Ag in dilute solid solution in Ga2Ti5N3 [R-3m, #166] was studied in DFT-r2SCAN, where its Ag solution enthalpy equals 0.65 eV, its ΔH_sol(Ag) at saturation equals 0.65 eV and its relaxation volume of the Ag solute equals 3.2 Å3.